Calculated properties

crystal; system; functional; remark; result
4H-SiC slab with a bare (11-20) face; Br atom (bonded to Si of the surface) of reacted HBr (split into Br (on Si) and H (on C)), adsorption density 0.93 nm⁻²; r2SCAN+rVV10; other products may be lower; "length of the Br-Si bond to the substrate 2.26 Å; vertical position with respect to the top non-H surface atom prior to adsorption 2.0 Å"
α-cristobalite SiO2(101) with 4.9 single silanols per nm²; band of the antisymmetric C-H stretch of CH3 bonded to O (6 modes per cell) at the reacting site before the step O-Hf(OMe)3* → O-HfH(OMe)2* + H2C=O (earlier: Hf(OMe)4 monomer binds at O-H and loses OMe as MeOH), 1.6 nm² cell; rev-vdW-DF2; -; mean length of the bonds involved in the stretch 1.104 Å
hydroxylated (-111) face of monoclinic-phase HfO2 with singly coordinated OH at 2.3 nm⁻² and bridging OH at 2.3 nm⁻²; band of the antisymmetric Si-Cl stretch of Cl bonded to Hf and Si (one mode per cell) at the reacting site after the step O-H* + Si(nPr)Cl3 → O-Si(nPr)Cl2* + HCl, in-plane cell area of 1.3 nm²; PBEsol; the product may have lower forms; mean length of the bonds involved in the stretch 2.250 Å
thermal ALD of MoSi2 on Mo/Si-terminated tetragonal MoSi2(110) from MoO2Br2, then Si2Cl6, then H2; doses: 10 Pa for 2 s then 100 Pa for 10 s then 100 Pa for 10 s, with 5 s purges; a mean-field microkinetic model on RPBE//rev-vdW-DF2 (worse than guessing on published processes); "this model missed its lab check; some by-products' volatility is assumed; etching; that may be false, as this functional puts deposition too far uphill; etching may be this functional's error"; "net Mo deposition per ALD cycle at 400 °C -1.4 atoms/nm²; net Si deposition per ALD cycle at 400 °C -2.8 atoms/nm²"
Sb on Si's site near the interface of SiO2 on Si0.75Ge0.25(001) strained to Si; 1.7 Å into the amorphous SiO2 from interface 1, at a site bonded to 4 O, Fermi level at the VBM of Si0.75Ge0.25, against rhombohedral Sb and Si; HISS; "one site in one model; not checked against measurements"; E_form(q = -1) 6.40 eV
Al(C2H5)Cl2 on the Al-terminated (100) surface of NiAl; -; optB88-vdW//rev-vdW-DF2; the same calculation in rev-vdW-DF2 missed its lab check on binding energies; "Gibbs adsorption energy within the harmonic approximation at 200 °C and 10 Pa -1.34 eV; Gibbs adsorption energy within the harmonic approximation at 300 °C and 10 Pa -1.07 eV; Gibbs adsorption energy within the harmonic approximation at 400 °C and 10 Pa -0.80 eV"
initially bare diamond(100), with symmetric dimers (2×1), after adsorbing 4.0 HF per nm²; surface area of 1.01 nm² per cell; r2SCAN+rVV10; "r2SCAN+rVV10's magnetism here may be an artefact; this method missed its lab check on level shifts"; "valence band edge of the top half of the slab, referenced to the vacuum level -6.35 eV; vacuum-referenced CBM projected on the upper half of the slab -3.83 eV"
adsorbate-free Pt (111) facet; "O atom (in C5MoO5; bonded to C; O-C 1.13 Å) of reacted Mo(CO)6 (split into C5MoO5 (on Pt) and CO (on Pt)), adsorption density 0.94 nm⁻²"; r2SCAN on r2SCAN+rVV10 geometries; "other products may be lower; a charge-transfer final state, so the main line may lie higher"; "Bader charge on O in the core-hole state, including the charge of the hole -0.69 e; Bader electron gain ΔN of the adsorbate in response to core ionization (overestimates the transferred charge) 0.95"
non-crystalline In–Ga–Zn oxide with [In]:[Ga]:[Zn] = 1:1:4; "Zn atom (with a share of the trapped electrons; neighbours O at 2.00, 2.01 and 2.03 Å; nearest metal Zn at 2.61 Å; 1.9 Å from the defect) at an O vacancy (charge 0; the missing O was bonded to 4 Zn; nearest metals Zn at 1.6 Å, Zn at 1.9 Å, Zn at 1.9 Å, Zn at 3.0 Å and In at 3.6 Å)"; HSE06 ΔSCF on r2SCAN geometries; "not checked against measurements; a learned potential made the glass"; ΔBE(Zn 2p) relative to the Zn mean in the defect-free film -0.03 eV
InN (hexagonal, P63mc) with 6.25% Se occupancy on the N site (2.0×10²¹ cm⁻³); periodic dopants in the neutral charge state, lattice vectors of the r2SCAN-relaxed undoped host, spin-orbit effects omitted; r2SCAN; the same calculation in HSE06 missed its lab check; "optical effective mass along the c axis (undoped host, rigid bands, same electron concentration) 0.549 mₑ; optical effective mass for E ⊥ c (pure host, rigid bands, equal electron count) 0.590 mₑ"
surface reaction SiH(CH3)3_ads → Si(CH3)3_ads + H_ads on Ru(0001) with 9.8 × 10¹⁴ cm⁻² of preadsorbed O; in-plane cell area 1.02 nm²; harmonic transition-state theory on r2SCAN+rVV10//rev-vdW-DF2; "the same calculation in rev-vdW-DF2 missed its lab check on clean surfaces' barriers; any barrier to entering the layer is left out; may be too fast, as any rise to the separated fragments isn't counted"; log10 of the reactive sticking coefficient at 300 °C, neglecting site blocking by the layer 0.0
the reactant complex of the gas-phase protolysis Cu(dmap)2 + HN(CH3)2 → Cu(N(CH3)2)(dmap) + Hdmap; "doublet; Hdmap: 1-dimethylamino-2-propanol, dmap: 1-dimethylamino-2-propoxide"; ωB97X-D3(BJ); -; "H–O distance (bond formed in the reaction) 2.57 Å; Mayer bond order for the hydrogen–oxygen bond established in the course of the reaction 0.00"
oxidative attack of HO2⁻ on the Si–Si bond of the Si(SiH3)F2–SiH3 cluster model of Si in water; microsolvated by 4 additional H2O, c(etchant) = 1 mol/L, oxidation in multiple steps; ωB97M-V/SMD//B3LYP-D4; this method missed its lab check; "electronic energy of the pre-reaction complex with respect to the separated reactants -39.3 kJ/mol; electronic energy of the adduct intermediate relative to the separated reactants -109.9 kJ/mol; ΔE_TS2 vs. isolated reactants, Si-O formation + Si-Si scission + O-O scission + H transfer -71.1 kJ/mol; electronic energy change from the isolated reactants to the product complex -667.0 kJ/mol"
freestanding GaN thin film with (0001) orientation and 6 cation layers derived from the wurtzite structure (P63mc); NH2⁻/H⁺ adsorbed on the positive/negative polar surface, 4 of each per 2×2 supercell of area 35 Å²; r2SCAN+rVV10; not checked against measurements; "mean cation–N bond length for 4-coordinate N on the positively polarized surface 1.95 Å; average q_Bader of N bound to 4 cations (P+ face) -1.61 e; mean bond distance to the cation for 1-coordinate NH2 on the positively polarised face 1.89 Å; avg. Bader partial charge of NH2 (bound to 1 cation, positive polar surface) -0.48 e"
hydroxyl-covered (0001) face of alpha-Al2O3 bearing 15.3 bridged OH groups per square nanometre; "N atom (in C8H17Cu2N2; bonded to 2 C and Cu; one of 2 alike) of the adsorbed product of the step O-H* + [Cu(iPr-amd)]2 → O-Cu2(iPr-amd)* + HiPr-amd (iPr-amd = N,N'-diisopropylacetamidinato), adsorption density 0.73 nm⁻²"; HSE06 ΔSCF on r2SCAN+rVV10 geometries; "its lab check passed, but had no case like this; the product may have lower forms"; N 1s core ionization energy (relative to the vacuum level of the surface with no adsorbate, calibrated using one experimental peak) 402.46 eV
O vacancy near the interface of SiO2 on the (0001) and (000-1) faces of 4H-SiC; 1.2 Å into the amorphous SiO2 from interface 2, the C face, (000-1), of 4H-SiC against SiO2, total charge 0, reaction: among the atoms of Si-Si + H2, a step that breaks H-H and forms Si-H and Si-H; r2SCAN+rVV10; "one path at one site in one model; a more direct path may be much lower; not checked against measurements"; E_TS − E(site⁰) − E(H2, gas) 0.71 eV